compound, symmetry, theory, result
LaAuGa₂Al₄, P4/mmm, MACE-MPA-0 (machine-learned potential), formation energy -0.51 eV per atom
HgBe₃S₃Se, Pmm2, DFT-HSE06, calculated smallest direct gap 2.879 eV